DFT results

When the reaction Ru(C2H5)Cp(CO)2* → Ru(C2H5)(CO)2* + (Cp)* on Ru(0001) precovered with 7.5 NH per nm² (periodic surface cell of 1.59 square nanometres) is calculated with harmonic transition-state theory on RPBE//rev-vdW-DF2 (remark: the layer has a lower arrangement that the search missed; may be too fast, as any rise to the separated fragments isn't counted; the reactant is unbound in this method, so this means little), the log10(k_f/s⁻¹) at 200 °C is 2.3, the log10(k_f/s⁻¹) at 300 °C is 4.6 and the log10(k_f/s⁻¹) at 400 °C is 6.2. When the reaction CH3CH2I* → CH3CHI* + H* on Ir(111) precovered with 2.9 PF3 per nm² (1.03 nm² cell) is calculated with harmonic transition-state theory on optB88-vdW//rev-vdW-DF2 (remark: the same calculation in rev-vdW-DF2 missed its lab check on clean surfaces' barriers; further bonds break past the saddle), the log10(k_f/s⁻¹) at 200 °C is 1.5, the log10(k_f/s⁻¹) at 300 °C is 3.4 and the log10(k_f/s⁻¹) at 400 °C is 4.7. When scission of surface-bound Rh(CH2CHCH2)2(CH2CHCH) into surface-bound Rh(CH2CHCH2)2 and CH2CHCH on Rh(100) is calculated with harmonic transition-state theory on RPBE//rev-vdW-DF2 (remark: a bond is so stretched that an adsorbate may be little more than its pieces; the path may not begin at the reactant's pose), the log10(k_f/s⁻¹) at 200 °C is 11.4, the log10(k_f/s⁻¹) at 300 °C is 11.8 and the log10(k_f/s⁻¹) at 400 °C is 12.0. When the splitting of an acac ligand from adsorbed Mo(acac)3, giving adsorbed Mo(acac)2 and co-adsorbed acac, on the molybdenum (110) surface precovered with 4.6 CH3 per square nanometre (1.75 nm² cell, acac: acetylacetonate) is calculated with harmonic transition-state theory on optB88-vdW//rev-vdW-DF2 (remark: the same calculation in rev-vdW-DF2 missed its lab check on clean surfaces' barriers; may be too fast, as any rise to the separated fragments isn't counted), the log10(k_f/s⁻¹) at 200 °C is -2.0, the log10(k_f/s⁻¹) at 300 °C is 0.6 and the log10(k_f/s⁻¹) at 400 °C is 2.5.